crystal  case  functional  remark  result
cyclopentadienyl tris(dimethylamino)hafnium on the clean Ir(111) surface  0.98 intact molecules per nm²  r2SCAN+rVV10  partly dissociated, with a bond stretched by over 18%  ΔΦ -1.92 eV
Al(Me-amd)(CH$_3$)* on Al-terminated NiAl(100)  Me-amd: N,N'-dimethylacetamidinate  rev-vdW-DF2  -  adsorption-induced work function shift Δφ for a surface area of 1.0 nm² per adsorbate -0.49 eV; maximum harmonic vibrational wavenumber of the adsorbate 2999 cm⁻¹
adsorbed atomic Cl on Al-terminated Al$_3$Ta(110) precovered with 9.3 × 10¹⁴ C atoms/cm²  periodic surface cell of 1.4 square nanometres  rev-vdW-DF2  the surface itself rearranges; the layer rearranges into a lower form than its reference; the layer has a lower arrangement that the search missed; the search may have missed a lower arrangement of the layer; may include a further rebuilding of the surface  Δφ on adsorption -0.05 eV; maximum harmonic vibrational wavenumber of the adsorbate 247 cm⁻¹
TaCl$_5$ on clean Al(111)  0.91 intact molecules per nm²  r2SCAN+rVV10  -  ΔΦ 1.24 eV